{"formula": "SrGa2Ge", "sg": "#62", "xc": "r2SCAN meta-GGA", "reflectance dip wavelength [nm]": 450, "R at the reflectance dip [%]": 53}